Crystal	Space group	Theory	Remark	E_f [eV atom⁻¹]
GaPdBa	P2₁3, #198	DFT-HSE06	doubtful: it includes the strain energy of another functional's geometry	-0.74
AlRe₈Zr₃	P3m1, #156	DFT (LDA)	doubtful: it includes the strain energy of another functional's geometry	-0.25
La₄AsN₃	Pm3̄m, #221	DFT-PBEsol	-	-1.11
AgK₄Cl₅	I4, #79	DFT-r2SCAN	-	-1.89